DFT results

[RPBE ΔSCF on r2SCAN+rVV10 geometries] adsorbate-free Ir (111) facet, C atom (bonded to 3 C and Pt) of intact adsorbed Pt(MeCp)Me3, adsorbed at an areal density of 0.98/nm² (remark: not checked against measurements): core-level C 1s binding-energy shift (relative to C bonded to 3 C and Pt in gaseous Pt(MeCp)Me3, after adding the adsorbate-free surface's work function) = -0.58 eV
[HSE06 ΔSCF on r2SCAN+rVV10 geometries] am-HfO₂ with a surface OH concentration of 6.7 per nm², C atom (bonded to 2 H, N and C) of intact adsorbed BuNH2, adsorbed at an areal density of 0.84/nm² (remark: not checked against measurements; one small patch, and a learned potential made the glass): core-level C 1s binding-energy shift (relative to C bonded to 2 H, N and C in gaseous BuNH2) = -0.57 eV